| Formula | Case | Method | Remark | Binding energy (positive if bound) relative to interstitial H 5.0 Å into the amorphous InGaZnO₄, Fermi level at mid-gap of amorphous InGaZnO₄ [eV] |
|---|---|---|---|---|
| Sn in place of Ga with additional H near the interface of amorphous SiO₂ atop amorphous InGaZnO₄ in model 2 | d_int = 6.3 Å (in a-InGaZnO₄, from interface #1) | hybrid DFT (HSE06) | one site in one model; binding against interstitial H probably comes from the glass's unlike sites, not an attraction; not checked against measurements | 0.56 |